{"compound": "scandium tantalum oxide ScTaO4", "space_group": "No. 14", "method": "PBE", "atomic volume [A^3/atom]": 12.0}
{"compound": "Cd4SeTe3", "space_group": "No. 160", "method": "Stillinger-Weber (force field)", "atomic volume [A^3/atom]": 32.3}
{"compound": "tin silicide SnSi5", "space_group": "No. 11", "system": "-1% isotropic strain within the (001) plane", "method": "GFN1-xTB (tight binding)", "atomic volume [A^3/atom]": 23.1}
{"compound": "chromium molybdenum nitride CrMoN2", "space_group": "No. 164", "system": "-1.2% isotropic strain within the (0001) plane", "method": "LDA", "remark": "doubtful", "atomic volume [A^3/atom]": 8.6}